First-principles data

1. orthorhombic DyO(NO₃) (space group Aem2, #39): rev-vdW-DF2 ΔHf -1.81 eV per atom
2. C49-titanium disilicide, (021) surface plane: DFT (r2SCAN) WF 4.85 eV; vs experiment: TiSi2 (Fddd): work function = 3.95 eV
3. monoclinic ScMoGaGe₃ (space group C2, #5), (111̄) surface plane: DFT (r2SCAN) surface energy σ 1.18 J/m^2
4. hexagonal CaLa₂Ga₆ (space group P6/mmm, #191): DFT (r2SCAN) shear modulus 51 GPa, Young's modulus E 121 GPa
5. monoclinic SrY₂F₈ (space group C2/m, #12): r2SCAN0 ΔHf -4.52 eV per atom
6. orthorhombic Ba₆La₃Cu₆Ta₃O₂₅ (space group Cmmm, #65): r2SCAN+U largest atom-resolved magnetic moment 0.61 Bohr magnetons, μ_0M_s 0.00 T, magnitude of the spin polarisation of the Fermi-level density of states 0.00 %
7. orthorhombic MgBe₂Te₃ (space group Cmc2₁, #36): the RPA on the rivals' mixture (on r2SCAN's orbitals) E_RPA(compound) − E_RPA(competing phases) 36 meV/atom
8. monoclinic TlSr₂OsMo₂O₁₂ (space group C2/c, #15): DFT (r2SCAN) K0 46 GPa
9. tetragonal FeBe (space group P4/mmm, #123), (201) surface plane: DFT (r2SCAN) surface energy σ 2.72 J/m^2
10. orthorhombic Fe₅GeSi₂ (space group Cmcm, #63), (100) surface plane: DFT (r2SCAN) surface energy σ 1.81 J/m^2
11. orthorhombic lanthanum oxyorthosilicate (space group Cmc2₁, #36): hybrid DFT (HSE06) computed band gap 5.25 eV; vs experiment: La2SiO5 (P21/c): optical gap = 4.94 eV (undoped, indirect-allowed Tauc plot, diffuse reflectance)
12. rhombohedral Ta₂Fe₃GaAs (space group R3m, #160), (112̄0) surface plane, nonmagnetic calculation: DFT (r2SCAN) surface energy σ 2.45 J/m^2
13. Pd2Ti4N3 (space group P-3m1): DFT (r2SCAN) computed band gap 0.00 eV
14. trigonal MnHfMoO₇ (space group P3̄, #147): r2SCAN+U+rVV10 ΔHf -2.41 eV per atom
15. orthorhombic Ca₂SnSeI₄ (space group Cmcm, #63): DFT (r2SCAN) computed smallest valence-to-conduction band separation at the same k-point 1.80 eV
16. LiSn4Se8 (space group R-3m), (02-21) surface: DFT (r2SCAN) surface energy σ 0.31 J/m^2